When off-center F on the Al site in titanium trialuminide (Al₃Ti) (space group No. 139) (4d Wyckoff site of Al, TiAl3 structure type, Pearson symbol tI8) is calculated with DFT (PBEsol) (remark: not checked against measurements), the formation energy above that of the most favorable F site, at the Al-rich extreme where the formation energy of a native defect falls to zero is 2.27 eV, the formation energy above that of the most favorable F site, at the Ti-rich extreme where the formation energy of a native defect falls to zero is 0.56 eV and the defect formation energy relative to the lowest-energy F site, with chemical potentials halfway between their extremes is 1.03 eV. When interstitial F in CoSi (space group P213) is calculated with RPBE (remark: not checked against measurements; it's magnetic in only some functionals), the formation energy above that of the most favorable F site, at the Co-rich extreme where the formation energy of a native defect falls to zero is 2.02 eV, the formation energy above that of the most favorable F site, at the Si-rich extreme where the formation energy of a native defect falls to zero is 2.68 eV and the defect formation energy relative to the lowest-energy F site, with chemical potentials halfway between their extremes is 1.82 eV. When off-center F on Ru's site in Ru (space group P63/mmc) is calculated with r2SCAN meta-GGA (remark: not checked against measurements), the relative formation energy of F (most stable site = 0) is 0.00 eV. We ran RPBE on off-center F on the Ni site in nickel monoaluminide (NiAl) (space group No. 221) (remark: not checked against measurements) and found that its formation energy above that of the most favorable F site, at the Ni-rich extreme where the formation energy of a native defect falls to zero is 0.00 eV, its formation energy above that of the most favorable F site, at the Al-rich extreme where the formation energy of a native defect falls to zero is 0.00 eV and its defect formation energy relative to the lowest-energy F site, with chemical potentials halfway between their extremes is 0.00 eV. When Fᵢ in molybdenum disilicide (MoSi₂) (space group No. 139) is calculated with RPBE (remark: not checked against measurements), the formation energy above that of the most favorable F site, at the Mo-rich extreme where the formation energy of a native defect falls to zero is 3.48 eV, the formation energy above that of the most favorable F site, at the Si-rich extreme where the formation energy of a native defect falls to zero is 4.09 eV and the defect formation energy relative to the lowest-energy F site, with chemical potentials halfway between their extremes is 2.14 eV. We ran r2SCAN meta-GGA on Fᵢ in ruthenium monosilicide (RuSi) (space group No. 221) (remark: not checked against measurements; a host atom left its site as it relaxed) and found that its formation energy above that of the most favorable F site, at the Ru-rich extreme where the formation energy of a native defect falls to zero is 2.63 eV, its formation energy above that of the most favorable F site, at the Si-rich extreme where the formation energy of a native defect falls to zero is 2.72 eV and its defect formation energy relative to the lowest-energy F site, with chemical potentials halfway between their extremes is 2.35 eV. When Fᵢ in tungsten (W) (space group No. 229) is calculated with RPBE (remark: not checked against measurements), the relative formation energy of F (most stable site = 0) is 0.78 eV. We ran DFT (PBEsol) on off-center F on the Al site in Ru₂Al₃ (space group No. 139) (Al site, Wyckoff 4e) (remark: not checked against measurements) and found that its formation energy above that of the most favorable F site, at the Ru-rich extreme where the formation energy of a native defect falls to zero is 0.00 eV, its formation energy above that of the most favorable F site, at the Al-rich extreme where the formation energy of a native defect falls to zero is 3.36 eV and its defect formation energy relative to the lowest-energy F site, with chemical potentials halfway between their extremes is 1.54 eV. When Fᵢ in rhodium aluminide (RhAl) (space group No. 221) is calculated with r2SCAN meta-GGA (remark: not checked against measurements), the formation energy above that of the most favorable F site, at the Rh-rich extreme where the formation energy of a native defect falls to zero is 1.32 eV, the formation energy above that of the most favorable F site, at the Al-rich extreme where the formation energy of a native defect falls to zero is 2.60 eV and the defect formation energy relative to the lowest-energy F site, with chemical potentials halfway between their extremes is 1.78 eV. When interstitial F in WSi2 (space group I4/mmm) is calculated with DFT (PBEsol) (remark: not checked against measurements), the formation energy above that of the most favorable F site, at the W-rich extreme where the formation energy of a native defect falls to zero is 3.94 eV, the formation energy above that of the most favorable F site, at the Si-rich extreme where the formation energy of a native defect falls to zero is 4.52 eV and the defect formation energy relative to the lowest-energy F site, with chemical potentials halfway between their extremes is 2.63 eV. We ran DFT (PBEsol) on F_Rh in rhodium (Rh) (space group No. 225) (remark: not checked against measurements) and found that its relative formation energy of F (most stable site = 0) is 0.00 eV. We ran DFT (PBEsol) on off-center F on the Cu site in copper dialuminide (CuAl₂) (space group No. 140) (remark: not checked against measurements) and found that its formation energy above that of the most favorable F site, at the Cu-rich extreme where the formation energy of a native defect falls to zero is 1.50 eV, its formation energy above that of the most favorable F site, at the Al-rich extreme where the formation energy of a native defect falls to zero is 0.61 eV and its defect formation energy relative to the lowest-energy F site, with chemical potentials halfway between their extremes is 1.06 eV. When off-center F on the Al site in Ni₂Al₃ (space group No. 164) (Al sublattice, 2d sites) is calculated with DFT (PBEsol) (remark: not checked against measurements), the formation energy above that of the most favorable F site, at the Ni-rich extreme where the formation energy of a native defect falls to zero is 1.92 eV, the formation energy above that of the most favorable F site, at the Al-rich extreme where the formation energy of a native defect falls to zero is 3.45 eV and the defect formation energy relative to the lowest-energy F site, with chemical potentials halfway between their extremes is 2.69 eV. When F on Al's site in RuAl (space group Pm-3m) is calculated with r2SCAN meta-GGA (remark: not checked against measurements), the formation energy above that of the most favorable F site, at the Ru-rich extreme where the formation energy of a native defect falls to zero is 1.66 eV, the formation energy above that of the most favorable F site, at the Al-rich extreme where the formation energy of a native defect falls to zero is 3.56 eV and the defect formation energy relative to the lowest-energy F site, with chemical potentials halfway between their extremes is 2.61 eV. When off-center F on Pt's site in PtSi (space group Pnma) is calculated with RPBE (remark: not checked against measurements; the crystal distorts easily, so it may depend on the cell), the formation energy above that of the most favorable F site, at the Pt-rich extreme where the formation energy of a native defect falls to zero is 0.06 eV, the formation energy above that of the most favorable F site, at the Si-rich extreme where the formation energy of a native defect falls to zero is 0.00 eV and the defect formation energy relative to the lowest-energy F site, with chemical potentials halfway between their extremes is 0.00 eV. When off-center F on the Al site in Mo₃Al (space group No. 223) is calculated with DFT (PBEsol) (remark: not checked against measurements), the formation energy above that of the most favorable F site, at the Mo-rich extreme where the formation energy of a native defect falls to zero is 0.00 eV, the formation energy above that of the most favorable F site, at the Al-rich extreme where the formation energy of a native defect falls to zero is 1.80 eV and the defect formation energy relative to the lowest-energy F site, with chemical potentials halfway between their extremes is 0.53 eV.